First-principles data

We ran r2SCAN ΔSCF on r2SCAN+rVV10 geometries on a surface Ti atom (bonded to 4 N, and to N of the adsorbate; 0.2 Å below the adsorbate-free surface's top heavy atom; one of 2 alike) beside adsorbed atomic N on pristine TiN (100) facet (surface coverage 0.86 nm⁻²) (remark: its lab check passed, but had no case like this; its calibration, in a metal, may not carry over; a bond of the surface opens) and found that its Ti 2p3/2 core-electron binding energy (CEBE) from E_F on a scale anchored to one measured line is 454.65 eV.